crystal & space group & functional & result \\
\hline
C$_3$H$_5$N$_3$O$_2$ & #33 & HSE06 hybrid DFT & calculated electronic band gap 5.85 eV \\
CaMg$_4$Pd & #51 & r2SCAN meta-GGA & unscreened intraband plasma energy 5.18 eV; minimum unscreened plasma energy over polarizations 4.54 eV; ħω of the lowest plasmon 9.54 eV; negative of the ratio of the real to the imaginary part of the permittivity at 633 nm 0.99; solar absorptance α$_s$ (opaque) 22 %; luminous transmittance of a 10 nm thick film 32 % \\